Calculated properties

WTi in Pm$\bar{3}$m | vdW-DF-cx (remark: doubtful: it includes the strain energy of another functional's geometry) | enthalpy of mixing ΔH$_{mix}$ with respect to pure Im$\bar{3}$m tungsten and Im$\bar{3}$m titanium 13.96 meV atom⁻¹